Simulation summary

Q: What does GGA-PBEsol give for the type-B close-packed step edge with a triangular microfacet on the Ti-terminated (111) face of TiN (Fm-3m) (unreconstructed, one layer high, from the vicinal (331) surface with terraces 6.0 Å wide, lowest-energy edge termination in PBEsol at midway chemical potentials, whose least coordinated atom is Ti with 3 neighbours, with 0.67 more N atoms per period than the crystal and its terraces would have) (remark: the same calculation in r2SCAN+rVV10 missed its lab check; the unreconstructed terrace may be unstable against steps)?
A: The step formation energy per period at chemical potentials midway between the elemental limits is -451 meV, the formation energy per unit length of step edge (chemical potentials centered between the pure-element bounds) is -151.6 meV/Å, the step energy per repeat unit under Ti-rich conditions (Δμ_Ti = 0 relative to elemental Ti) is 844 meV and the step energy per repeat unit under N-rich conditions (Δμ_N = 0 relative to elemental N) is -1747 meV.